First-principles data

We ran HSE06 on CuAgCdGeSe2Te2 [P1, #1] and found that its energy of mixing from Ag2CdGeSe2Te2 and Cu2CdGeSe2Te2 in the C2 structure is 1.848 meV/atom.